monoclinic BiSnIn3 (P2_1/m, no. 11) | r2SCAN+rVV10 | stiffness coefficient c11: 77.6 GPa | stiffness coefficient c12: 32.2 GPa | stiffness coefficient c13: 35.1 GPa | stiffness coefficient c22: 86.7 GPa | stiffness coefficient c23: 33.7 GPa | stiffness coefficient c33: 78.1 GPa
monoclinic In9Ni13 (C2/m, no. 12) | r2SCAN meta-GGA | stiffness coefficient c46: 5.0 GPa
orthorhombic ordered CaMg0.5Zn0.5 (Cmcm, no. 63) | r2SCAN meta-GGA | stiffness coefficient c44: 15.3 GPa | stiffness coefficient c55: 6.6 GPa | stiffness coefficient c66: 9.9 GPa
cubic Co6Y12Te (Im-3, no. 204) | r2SCAN meta-GGA | stiffness coefficient c11: 85.0 GPa | stiffness coefficient c12: 35.8 GPa | stiffness coefficient c44: 28.2 GPa
perovskite MnSmO3 | r2SCAN+U | stiffness coefficient c11: 190 GPa | stiffness coefficient c12: 142 GPa | stiffness coefficient c13: 110 GPa | stiffness coefficient c22: 301 GPa | stiffness coefficient c23: 133 GPa | stiffness coefficient c33: 262 GPa
triclinic CH8N4O4S (P-1, no. 2) | r2SCAN+rVV10 | stiffness coefficient c11: 43.5 GPa | stiffness coefficient c12: 36.3 GPa | stiffness coefficient c13: 9.7 GPa | stiffness coefficient c22: 60.4 GPa | stiffness coefficient c23: 11.6 GPa | stiffness coefficient c33: 28.7 GPa
wurtzite-stannite MnCu2SiS4 | r2SCAN meta-GGA | stiffness coefficient c11: 126 GPa | stiffness coefficient c12: 61.6 GPa | stiffness coefficient c13: 56.0 GPa | stiffness coefficient c22: 117 GPa | stiffness coefficient c23: 53.0 GPa | stiffness coefficient c33: 149 GPa
Ni5Si (C2/m) | r2SCAN meta-GGA | stiffness coefficient c11: 343 GPa | stiffness coefficient c12: 198 GPa | stiffness coefficient c13: 140 GPa | stiffness coefficient c22: 302 GPa | stiffness coefficient c23: 186 GPa | stiffness coefficient c33: 368 GPa